{"compound": "InAlSe3", "space_group": "R-3", "method": "DFT-r2SCAN", "ΔE_f [eV per atom]": -0.8}
{"compound": "ScCu2InO4", "space_group": "P2/m", "method": "revPBE", "ΔE_f [eV per atom]": -1.6}